Calculated properties

| compound | symmetry | case | functional | result |
|---|---|---|---|---|
| AuCu3-type ScIn₃ | No. 221 | v_{Sc}⁰ defect, supercell of 32 atoms, under indium-rich conditions | PBEsol | formation energy 0.3 eV |
| indium antimonide | - | Ge_{Sb} defect, 1 in every 16 substituted | PBE | cell parameter a 6.612 Å; average of the 4 shortest interatomic distances from the doping site 2.684 Å; relative change in mean atomic volume -1.285 % |
| monoclinic SnHgSeTe | No. 6 | As_{Se} defect (next to 1 Hg and 5 Sn), doped with 25% arsenic and biaxially strained by -1.6% in the (100) plane (tetragonal {100}) | rVV10 | density of states N(E) averaged over approximately E_F ± 0.4 eV 0.386 states/eV per atom |
| rhombohedral InGaSSe | No. 160 | - | rSCAN | computed band gap E_g 1.3 eV |